Simulation summary

Task: estimate the LDA (VWN) result for InAl$_5$ [P2/m, monoclinic] (remark: doubtful: the k-mesh, or the interpolation on it, may be too coarse).
Answer: electronic DOS in a window of about ±0.2 eV centered on the Fermi energy 0.369 states/eV per atom

Task: estimate the DFT-PBEsol result for bismuth monotelluride (BiTe) [Fm$\bar{3}$m, cubic] (remark: doubtful).
Answer: electronic DOS in a window of about ±0.2 eV centered on the Fermi energy 0.812 states/eV per atom and ⟨v$_F$⟩ 11.72 10⁵ m/s

Q: What does SCAN give for rock-salt indium arsenide?
A: The electronic DOS in a window of about ±0.2 eV centered on the Fermi energy is 0.532 states/eV per atom and the ⟨v$_F$⟩ is 8.555 10⁵ m/s.

Q: What does RPBE+D3 give for HgCuBr$_2$ [P$\bar{4}$m2, tetragonal]?
A: The electronic DOS in a window of about ±0.2 eV centered on the Fermi energy is 0.600 states/eV per atom and the ⟨v$_F$⟩ is 2.429 10⁵ m/s.